{"compound": "tetragonal ZrO2", "observed": "density = 6.09 g/cm³ (tetragonal, ceramic, Y2O3-stabilised), a = 5.11 Å (tetragonal, face-centred fluorite-type cell)", "method": "PBEsol", "ρ [g/cm³]": 6.152, "mean nearest-neighbor separation [angstrom]": 2.074, "lattice parameter a [angstrom]": 3.584, "c-axis length [angstrom]": 5.177, "mean distance between the zirconium site and the 7 closest atoms [angstrom]": 2.199}
{"compound": "CsAsN2", "space_group": "Fd-3m", "method": "HSE06", "ρ [g/cm³]": 5.911, "mean nearest-neighbor separation [angstrom]": 2.153, "lattice parameter a [angstrom]": 8.093, "mean distance between the arsenic site and the 4 closest atoms [angstrom]": 1.752}
{"compound": "NiB2", "space_group": "P63/mmc", "method": "r2SCAN", "ρ [g/cm³]": 5.584, "mean nearest-neighbor separation [angstrom]": 1.880, "lattice parameter a [angstrom]": 2.910, "c-axis length [angstrom]": 6.512, "mean distance between the nickel site and the 8 closest atoms [angstrom]": 2.076}
{"compound": "Zn2Al", "space_group": "I4/mmm", "method": "r2SCAN", "ρ [g/cm³]": 5.574, "mean nearest-neighbor separation [angstrom]": 2.501, "lattice parameter a [angstrom]": 3.534, "c-axis length [angstrom]": 7.523, "mean distance between the zinc site and the 14 closest atoms [angstrom]": 2.966}
{"compound": "TaV3Pd4", "space_group": "I4mm", "method": "r2SCAN", "ρ [g/cm³]": 10.69, "mean nearest-neighbor separation [angstrom]": 2.597, "lattice parameter a [angstrom]": 4.433, "c-axis length [angstrom]": 12.01, "Ta–neighbour distance averaged over the 14 closest atoms [angstrom]": 2.854, "V–neighbour distance averaged over the 14 closest atoms [angstrom]": 2.839}
{"compound": "BaRaCaSO6", "space_group": "F-43m", "method": "r2SCAN", "ρ [g/cm³]": 6.653, "mean nearest-neighbor separation [angstrom]": 2.006, "lattice parameter a [angstrom]": 8.096, "mean distance between the sulfur site and the 6 closest atoms [angstrom]": 1.708}
{"compound": "K2ScInI4Br2", "space_group": "P-1", "method": "r2SCAN", "ρ [g/cm³]": 3.681, "mean nearest-neighbor separation [angstrom]": 2.946, "lattice parameter a [angstrom]": 7.622, "lattice constant b [angstrom]": 8.238, "c-axis length [angstrom]": 8.331, "mean distance between the potassium site and the 7 closest atoms [angstrom]": 3.615}
{"compound": "SnPdTe3S", "space_group": "Cm", "method": "rVV10", "ρ [g/cm³]": 6.609, "mean nearest-neighbor separation [angstrom]": 2.827, "lattice parameter a [angstrom]": 7.183, "lattice constant b [angstrom]": 4.126, "c-axis length [angstrom]": 10.85, "lattice angle β of the conventional cell [deg]": 90.89}
{"compound": "ordered In0.25Ga0.5Al0.25P", "space_group": "I-4", "method": "r2SCAN", "ρ [g/cm³]": 3.897, "mean nearest-neighbor separation [angstrom]": 2.387, "lattice parameter a [angstrom]": 5.575, "c-axis length [angstrom]": 11.11, "In–neighbour distance averaged over the 4 closest atoms [angstrom]": 2.533, "Ga–neighbour distance averaged over the 4 closest atoms [angstrom]": 2.370}
{"compound": "ordered Mg0.4Cd0.6Se0.4S0.6", "space_group": "Cm", "method": "PBEsol", "ρ [g/cm³]": 4.228, "mean nearest-neighbor separation [angstrom]": 2.502, "lattice parameter a [angstrom]": 13.75, "lattice constant b [angstrom]": 4.155, "c-axis length [angstrom]": 10.14, "lattice angle β of the conventional cell [deg]": 119.8}
{"compound": "Cu4SnSiS6", "space_group": "Cm", "method": "r2SCAN", "ρ [g/cm³]": 4.389, "mean nearest-neighbor separation [angstrom]": 2.232, "lattice parameter a [angstrom]": 6.468, "lattice constant b [angstrom]": 11.18, "c-axis length [angstrom]": 6.209, "lattice angle β of the conventional cell [deg]": 90.44}
{"compound": "GeAl2ZrO6", "space_group": "P-3m1", "method": "r2SCAN", "ρ [g/cm³]": 4.589, "mean nearest-neighbor separation [angstrom]": 1.909, "lattice parameter a [angstrom]": 3.383, "c-axis length [angstrom]": 11.46, "mean distance between the germanium site and the 6 closest atoms [angstrom]": 2.328}